BaSr2MoN4 (space group Pmn21, orthorhombic)
functional: r2SCAN shifted to the HSE06 gap
optical absorption edge at 1 μm⁻¹ (direct transitions only): 3.41 eV
calculated E_onset − Eg: 0.24 eV
optical absorption edge at 10 μm⁻¹ (direct transitions only): 3.67 eV
absorption coefficient at 589 nm from direct transitions: 0.00 per μm
theoretical maximum power conversion efficiency of a 0.5 μm thick solar cell from direct absorption: 1.9 %

RbLuMo2O8 (space group P-3m1, trigonal)
functional: DFT-r2SCAN
atomic volume: 19.4 Å^3/atom